compound; symmetry; system; theory; remark; energy relative to the ordered Cm structure [meV/atom]
GST; No. 1; ordering with P1 symmetry, 56% of pairs unlike; PBE; -; -0.909
SnC8Si; No. 1; ordering with P1 symmetry, 60% of pairs unlike; PBE; doubtful: it includes the strain energy of another functional's geometry; 25.15
Zn4S2SeTe; No. 1; ordering with P1 symmetry, 58% of pairs unlike; PBEsol; doubtful: it includes the strain energy of another functional's geometry; 6.287
AlGaAs2; No. 31; -; RPBE+D3; doubtful: it includes the strain energy of another functional's geometry; -0.286
Sc2AlGaN4; P-1; P-1 order with 80% unlike pairs; PBE0; doubtful: it includes the strain energy of another functional's geometry; 2.874
WMoN2; No. 51; -; PBE; doubtful: it includes the strain energy of another functional's geometry; 6.748
MgZnO2; P3m1; -; PET-OMat-S (machine-learned potential); -; 0.548
Hg2SSe; No. 31; -; Stillinger-Weber (force field); -; -0.004
Ge2BiSbTe5; No. 1; ordering with P1 symmetry, 56% of pairs unlike; r2SCAN; -; -0.817
In2SbAs; Cm; R3m order; HSE06; doubtful: it includes the strain energy of another functional's geometry; 10.98
In2GeSiO7; No. 12; ordering with C2/m symmetry, 100% of pairs unlike; MS2; doubtful: it includes the strain energy of another functional's geometry; 0.458
Mg2BrCl3; No. 6; -; PBE+D3(BJ); -; -0.068
SnGeSb2Te5; No. 1; ordering with P1 symmetry, 44% of pairs unlike; r2SCAN; doubtful: it includes the strain energy of another functional's geometry; 0.220
Li3PSeS3; No. 40; -; LDA; doubtful: it includes the strain energy of another functional's geometry; 2.825
In3AlP3As; No. 38; -; PET-OMAD-S (machine-learned potential); -; 0.777
GeSiN2O; No. 1; ordering with P1 symmetry, 71% of pairs unlike; r²SCAN+D3(BJ); doubtful: it includes the strain energy of another functional's geometry; -1.585